Simulation summary

Compound & System & Theory & Remark & ¹⁷O quadrupolar coupling constant C_Q [MHz] \\
\hline
amorphous InGaZnO4 & O atom (bonded to 1 In, 1 Ga and 1 Zn; 3.55 Å from the defect) at interstitial H (charge -1; as H on metal; nearest metals In at 1.8 Å, In at 1.8 Å, Ga at 2.7 Å, Ga at 3.1 Å and In at 3.2 Å) & HSE06 on r2SCAN geometries & such values missed their lab check; a learned potential made the glass; usually not the lowest form at this charge & 3.75 \\